Simulation summary

rutile TiO2 (space group P42/mnm), +2% uniaxial strain along [001] by rSCAN => strain-induced change in total energy 4.878 meV per atom, uniaxial stress (tension positive) 7.622 GPa
Ag2 Al1 Ga1 O4 (space group C2/m), under 5 GPa pressure by PBEsol => average electron effective mass 0.26 m0